r2SCAN+rVV10 run on SiO2(101) (α-cristobalite, 4.9 single silanols/nm²), gain peak (mostly the antisymmetric deformation of CH3 bonded to C) in the infrared difference spectrum (after less before, reacting groups only, field normal to the surface, 20 cm-1 line width) of the step O-H* + Hf(OiPr)4 → O-Hf(OiPr)3* + iPrOH, cell covering 1.6 square nanometres (remark: not checked against measurements; the product may have lower forms) finished: IR intensity gained per cell (single-line equivalent at equal height) = 11 km/mol